First-principles data

Task: estimate the r²SCAN+rVV10 result for Mo(110) with adsorbed H₂S and no other surface species or termination layer (adsorbed without dissociation, 0.89/nm²) (remark: at best metastable, as a reacted form is lower in r2SCAN+rVV10).
Answer: shortest bond from adsorbate S to surface Mo 2.45 Å and largest change in S-H bond length on adsorption 0.023 Å

Q: What does rev-vdW-DF2 give for H2S adsorbed on bare β-Mo2N(001) (coverage 0.69 per nm², intact) (remark: the surface is metastable, as it has a lower form; at best metastable, as a reacted form is lower in r2SCAN+rVV10; a bond of the surface opens)?
A: The shortest bond from adsorbate S to surface Mo is 2.50 Å.